Calculated properties

crystal; case; method; remark; result
crystalline AlP (F-43m) containing 6.25 Te_P impurities per hundred P sites (1.5×10²¹ cm⁻³); neutral dopants in a periodic supercell, undoped r2SCAN lattice parameters, without SOC; LAK on r2SCAN geometries; the same calculation in HSE06 missed its lab check; "calculated bandgap shift of the undoped host with the same number of added electrons and a uniform compensating background -0.013 eV; optical mass of the pristine host at the same free-electron density with compensating jellium 0.483 m_e; unscreened Drude plasma energy with the dopants replaced by jellium at the same free-electron density 2.08 eV"
crystalline SiGe (F-43m) containing 6.25 Cd_Si impurities per hundred Si sites (1.5×10²¹ cm⁻³); ordered alloy, periodic dopants in charge state q = 0, undoped lattice parameters from r2SCAN, w/o SOC; DFT-r2SCAN; the same calculation in HSE06 missed its lab check; "calculated band gap change of the undoped host at the same hole concentration in a jellium background 0.064 eV; hole effective mass from the plasma frequency (undoped host in jellium, same p) 0.394 m_e; ħω_p (unscreened, undoped host with jellium background, equal hole density) 3.20 eV"